DFT results

r2SCAN meta-GGA gives CaNi4O6 (space group Cmcm) (remark: only rough, in a semimetal) a ratio of the second-greatest to the greatest of the three principal plasma energies of 0.76.
r2SCAN meta-GGA predicts that Mn6Fe7 (space group R-3m) has a ratio of the second-greatest to the greatest of the three principal plasma energies of 1, a share of sunlight that a flat surface absorbs of 39 %, a transmittance of daylight through a film 10 nm thick of 19 %, a plasmonic quality −ε1/ε2 at 633 nm of 0.13, a reflectance at 633 nm of 61 % and a contrast of the reflectance between polarisations at 633 nm of 5 points.
r2SCAN+rVV10 predicts that GeNbTe6 (space group C2/m) has a ratio of the second-greatest to the greatest of the three principal plasma energies of 0.94, a share of sunlight that a flat surface absorbs of 51 %, a transmittance of daylight through a film 200 nm thick of 0.00 %, a plasmonic quality −ε1/ε2 at 555 nm of 0.00, a reflectance at 555 nm of 46 % and a contrast of the reflectance between polarisations at 555 nm of 16 points.
r2SCAN meta-GGA gives Nb4AlC3 MAX phase a ratio of the second-greatest to the greatest of the three principal plasma energies of 1, a share of sunlight that a flat surface absorbs of 45 %, a transmittance of daylight through a film 200 nm thick of 0.00 %, a plasmonic quality −ε1/ε2 at 555 nm of 0.00, a reflectance at 555 nm of 56 % and a contrast of the reflectance between polarisations at 555 nm of 7 points.
r2SCAN meta-GGA predicts that KBaGa (space group P-3m1) has a ratio of the second-greatest to the greatest of the three principal plasma energies of 1, a share of sunlight that a flat surface absorbs of 51 %, a transmittance of daylight through a film 10 nm thick of 54 %, a plasmonic quality −ε1/ε2 at 633 nm of 0.44, a reflectance at 633 nm of 50 % and a contrast of the reflectance between polarisations at 633 nm of 14 points.
r2SCAN meta-GGA gives Sr3Zn2As4 (space group C2/m) (remark: only rough, in a semimetal) a ratio of the second-greatest to the greatest of the three principal plasma energies of 0.91.
r2SCAN meta-GGA gives Sr2AgIn3 (space group Cm) a ratio of the second-greatest to the greatest of the three principal plasma energies of 0.83, a share of sunlight that a flat surface absorbs of 42 %, a transmittance of daylight through a film 10 nm thick of 23 %, a plasmonic quality −ε1/ε2 at 633 nm of 0.12, a reflectance at 633 nm of 59 % and a contrast of the reflectance between polarisations at 633 nm of 5 points.
r2SCAN meta-GGA predicts that La3Zn3Ga2 (space group Cmcm) has a ratio of the second-greatest to the greatest of the three principal plasma energies of 0.92, a share of sunlight that a flat surface absorbs of 42 %, a transmittance of daylight through a film 10 nm thick of 20 %, a plasmonic quality −ε1/ε2 at 633 nm of 0.00, a reflectance at 633 nm of 57 % and a contrast of the reflectance between polarisations at 633 nm of 4 points.
r2SCAN+D4 gives 1T-TiTe2 (space group P-3m1) a ratio of the second-greatest to the greatest of the three principal plasma energies of 1 and a share of sunlight that a flat surface absorbs of 56 %.
r2SCAN meta-GGA gives Sc12Co5Al (space group Immm) a ratio of the second-greatest to the greatest of the three principal plasma energies of 0.89, a share of sunlight that a flat surface absorbs of 43 %, a transmittance of daylight through a film 10 nm thick of 21 %, a plasmonic quality −ε1/ε2 at 633 nm of 0.00, a reflectance at 633 nm of 56 % and a contrast of the reflectance between polarisations at 633 nm of 7 points.
r2SCAN meta-GGA gives HoCoSi2 (space group Cmcm) a ratio of the second-greatest to the greatest of the three principal plasma energies of 0.87, a share of sunlight that a flat surface absorbs of 46 %, a transmittance of daylight through a film 200 nm thick of 0.00 %, a plasmonic quality −ε1/ε2 at 555 nm of 0.00, a reflectance at 555 nm of 39 % and a contrast of the reflectance between polarisations at 555 nm of 6 points.
r2SCAN meta-GGA predicts that CaZnGe (space group P6_3/mmc) (remark: only rough, in a semimetal) has a ratio of the second-greatest to the greatest of the three principal plasma energies of 1.
r2SCAN meta-GGA gives Hf2AuSb3 (space group P-4m2) a ratio of the second-greatest to the greatest of the three principal plasma energies of 1, a share of sunlight that a flat surface absorbs of 46 %, a transmittance of daylight through a film 200 nm thick of 0.00 %, a plasmonic quality −ε1/ε2 at 555 nm of 0.00, a reflectance at 555 nm of 44 % and a contrast of the reflectance between polarisations at 555 nm of 2 points.
r2SCAN meta-GGA predicts that Ba4Sn2Bi5 (space group P2/m) has a ratio of the second-greatest to the greatest of the three principal plasma energies of 0.92, a share of sunlight that a flat surface absorbs of 49 %, a transmittance of daylight through a film 10 nm thick of 37 %, a plasmonic quality −ε1/ε2 at 633 nm of 0.04, a reflectance at 633 nm of 48 % and a contrast of the reflectance between polarisations at 633 nm of 32 points.
r2SCAN meta-GGA predicts that Pr3RuCl3 (space group Pnma) has a ratio of the second-greatest to the greatest of the three principal plasma energies of 0.43, a share of sunlight that a flat surface absorbs of 65 %, a transmittance of daylight through a film 10 nm thick of 44 %, a plasmonic quality −ε1/ε2 at 633 nm of 0.00, a reflectance at 633 nm of 38 % and a contrast of the reflectance between polarisations at 633 nm of 12 points.
r2SCAN meta-GGA gives MgNbFe4 (space group F-43m) a ratio of the second-greatest to the greatest of the three principal plasma energies of 1, a share of sunlight that a flat surface absorbs of 40 %, a transmittance of daylight through a film 10 nm thick of 19 %, a plasmonic quality −ε1/ε2 at 633 nm of 0.00, a reflectance at 633 nm of 56 % and a contrast of the reflectance between polarisations at 633 nm of 0 points.